DFT results

## Co2VSb (Fm-3m)
r2SCAN meta-GGA results
density: 8.99 g/cm³
energy above competing phases: 142 meV/atom
cohesive energy: 4.18 eV/atom
states at Fermi level: 0.64 per eV per atom

## SiS₂F₁₂ (#148)
r²SCAN+rVV10 results
density: 2.74 g/cm³
energy above competing phases: 16 meV/atom
cohesive energy: 3.78 eV/atom

## Mg3GeSb4(BF4)4F18 (R-3)
r²SCAN+rVV10 results
density: 3.82 g/cm³
energy above competing phases: 14 meV/atom
cohesive energy: 4.65 eV/atom

## cobalt oxide hydroxide (CoO(OH)) (#160)
r2SCAN meta-GGA results
density: 4.97 g/cm³
energy above competing phases: -26 meV/atom
cohesive energy: 4.43 eV/atom
experimental value: CoO(OH) (heterogenite, R-3m): density 4.931 g/cm³ (calculated from X-ray cell)

## Ba2OSe (Pnma)
r²SCAN+rVV10 results
density: 5.36 g/cm³
energy above competing phases: 34 meV/atom
cohesive energy: 5.08 eV/atom

## InWN2 (P63/mmc)
DFT (PBEsol) results
density: 11.24 g/cm³
energy above competing phases: 253 meV/atom
states at Fermi level: 0.52 per eV per atom

## ScTeS (#71)
r2SCAN meta-GGA results
density: 4.80 g/cm³
energy above competing phases: 171 meV/atom
cohesive energy: 4.52 eV/atom
states at Fermi level: 0.14 per eV per atom

## BeB₁₁C₃ (#8)
r2SCAN meta-GGA results
density: 2.56 g/cm³
energy above competing phases: 61 meV/atom
cohesive energy: 6.41 eV/atom

## Au₂CaSi₂ (#139)
DFT (PBEsol) results
density: 8.78 g/cm³
states at Fermi level: 0.27 per eV per atom

## Ca2V2O7 (Ima2)
r2SCAN meta-GGA results
density: 3.82 g/cm³
energy above competing phases: 127 meV/atom
cohesive energy: 5.92 eV/atom

## La₂HAsO₂ (#63)
r²SCAN+D4 results
density: 5.97 g/cm³
energy above competing phases: 33 meV/atom

## zinc oxide (ZnO) (#186)
r2SCAN meta-GGA results
density: 5.73 g/cm³
energy above competing phases: -966 meV/atom
cohesive energy: 3.79 eV/atom
experimental value: ZnO (hexagonal, P63mc): cohesive energy 724 kJ/mol (atomization energy at 0 K); ZnO (zincite, P63mc): density 5.675 g/cm³ (298 K, theoretical, from X-ray diffraction)

## Zn₂Y₃Ca₂N₅ (#139)
r2SCAN meta-GGA results
density: 5.03 g/cm³
energy above competing phases: 77 meV/atom
cohesive energy: 4.89 eV/atom
states at Fermi level: 0.27 per eV per atom

## GaBeBO₄ (#148)
r2SCAN meta-GGA results
density: 4.12 g/cm³
energy above competing phases: 65 meV/atom
cohesive energy: 5.92 eV/atom

## Al₄Co₂O₉ (#12)
r2SCAN meta-GGA results
density: 4.39 g/cm³
energy above competing phases: 68 meV/atom
cohesive energy: 5.87 eV/atom

## Be₂ZnHgTe₄ (#25)
r²SCAN+rVV10 results
density: 6.17 g/cm³
energy above competing phases: 40 meV/atom
cohesive energy: 2.87 eV/atom

## Bi₂Sr₅O₂ (#123)
r²SCAN+rVV10 results
density: 5.75 g/cm³
energy above competing phases: 61 meV/atom
cohesive energy: 4.25 eV/atom

## AgMgP (#216)
r2SCAN meta-GGA results
density: 4.77 g/cm³
energy above competing phases: 73 meV/atom
cohesive energy: 3.06 eV/atom

## SnMgP₂ (#122)
r2SCAN meta-GGA results
density: 3.40 g/cm³
energy above competing phases: -10 meV/atom
cohesive energy: 3.35 eV/atom

## Rh₂LaB₂ (#70)
r2SCAN meta-GGA results
density: 8.06 g/cm³
energy above competing phases: -9 meV/atom
cohesive energy: 6.20 eV/atom
states at Fermi level: 0.38 per eV per atom

## Bi₂GeS₄ (#166)
r²SCAN+rVV10 results
density: 6.05 g/cm³
energy above competing phases: 68 meV/atom
cohesive energy: 3.41 eV/atom

## Mn5Fe2H13 (R3)
r2SCAN meta-GGA results
density: 4.42 g/cm³
energy above competing phases: 53 meV/atom
cohesive energy: 2.84 eV/atom
states at Fermi level: 0.15 per eV per atom

## Co₂Na₂GeO₆ (#12)
r2SCAN meta-GGA results
density: 4.89 g/cm³
cohesive energy: 4.64 eV/atom

## Zr₇Ca₂O₁₆ (#2)
r2SCAN meta-GGA results
density: 5.30 g/cm³
cohesive energy: 7.25 eV/atom